Calculated properties

- oxygen adatom on the (10-15) face of ruthenium with a pre-existing C5H5 adlayer of 1.8 rings per nm², supercell area of 1.69 nm²: rev-vdW-DF2 shortest O–Ru bond length between adsorbate and surface 1.90 Å